Calculations on rhombohedral MgCdSi<sub>2</sub>S<sub>6</sub> (R3, rhombohedral) with MACE-MPA-0 (machine-learned potential) yield a ΔE<sub>f</sub> of -0.60 eV atom⁻¹.
With AM05, we obtain for Nb5Cr (Cmmm) (remark: doubtful: it includes the strain energy of another functional's geometry) a ΔE<sub>f</sub> of 0.07 eV atom⁻¹.
Calculations on orthorhombic Hg<sub>7</sub>Cu (Fmmm, orthorhombic) with DFT-HSE06 yield a ΔE<sub>f</sub> of 0.09 eV atom⁻¹.
Calculations on orthorhombic Ba<sub>4</sub>Mg<sub>2</sub>PdAuSn<sub>4</sub> (Imm2, orthorhombic) with DFT-PBEsol yield a ΔE<sub>f</sub> of -0.59 eV atom⁻¹.
With OFR2, we obtain for tetragonal Co<sub>2</sub>Pt<sub>2</sub>CuAl (P4mm, tetragonal) a ΔE<sub>f</sub> of -0.19 eV atom⁻¹.
Calculations on monoclinic Li<sub>5</sub>AuO<sub>4</sub> (C2/m, monoclinic) with DFT-r2SCAN yield a ΔE<sub>f</sub> of -1.67 eV atom⁻¹.
With DFT-HSE06, we obtain for orthorhombic Hf<sub>2</sub>ZrTiN<sub>2</sub> (Amm2, orthorhombic) (remark: doubtful: it includes the strain energy of another functional's geometry) a ΔE<sub>f</sub> of -1.30 eV atom⁻¹.
Calculations on CaAg2Te2 (P-3m1) with PET-OMAD-S+D3(BJ) (machine-learned potential) yield a ΔE<sub>f</sub> of -0.64 eV atom⁻¹.